Computed values

- AgCrP$_2$Se$_6$ (C2, #5): r²SCAN+rVV10 and PBEsol+U (remark: signs depend on the cell's orientation) e$_{34}$ 0.02 C/m², e$_{36}$ 0.00 C/m²
- cubic double perovskite barium magnesium tungstate: r²SCAN per-axis rms displacement of Ba atoms from equilibrium at 298 K 0.074 Å, per-axis rms displacement of Mg atoms from equilibrium at 298 K 0.072 Å, per-axis rms displacement of W atoms from equilibrium at 298 K 0.053 Å, per-axis rms displacement of O atoms from equilibrium at 298 K 0.080 Å
- Sc2Mg2Ag (I4/mmm): r²SCAN T$_c$ assuming an effective Coulomb repulsion μ* of 0.10 0.30 K, T$_c$ assuming an effective Coulomb repulsion μ* of 0.16 0.00 K
- FeLaSi (P4/nmm, #129): r²SCAN per-axis rms displacement of La atoms from equilibrium at 0 K 0.038 Å, per-axis rms displacement of Fe atoms from equilibrium at 0 K 0.047 Å, per-axis rms displacement of Si atoms from equilibrium at 0 K 0.052 Å